Computed values

Formula & Space group & Theory & Result \\
\hline
Sr$_2$Pd$_4$Zn$_3$In & P-4m2 & r2SCAN & unscreened plasma energy of free electrons 4.51 eV; least unscreened plasma energy over polarisations 3.93 eV; lowest plasmon 9.86 eV; plasmonic quality −ε1/ε2 at 633 nm 0.99; sunlight absorbed by an opaque piece 30 %; daylight through a 10 nm film 38 % \\
BaSnSb & P4/nmm & r2SCAN+rVV10 & electrons per atom (filled shells, Ba 5p) 6.0; band centre from the Fermi level (filled shells, Ba 5p) -13.40 eV; electrons per atom (filled shells, Sn 5s) 1.7; band centre from the Fermi level (filled shells, Sn 5s) -6.92 eV; electrons per atom (filled shells, Sn 5p) 2.6; band centre from the Fermi level (filled shells, Sn 5p) -2.26 eV \\
Sr$_3$Au$_2$Al$_9$ & Immm & r2SCAN & interband ε2 (0.5 eV) 58; interband ε2 (0.75 eV) 39; interband ε2 (1 eV) 30; interband ε2 (1.25 eV) 32; interband ε2 (1.5 eV) 24; interband ε2 (2 eV) 24 \\
C$_{16}$H$_{10}$N$_4$O$_2$ & P-1 & r2SCAN+rVV10 & electron density of states mass 8.9 m_e; effective density of conduction states at 300 K 6.7e+20 per cm³; distance to the next conduction band 0.00 eV; hole mass 15 m_e; hole density of states mass 11 m_e; effective density of valence states at 300 K 9.3e+20 per cm³ \\